Computed values

Task: estimate the vdW-DF3-opt2 result for CdBi4Sb4Se [R3m].
Answer: density of states within about 0.2 eV of the Fermi level 0.128 states/eV per atom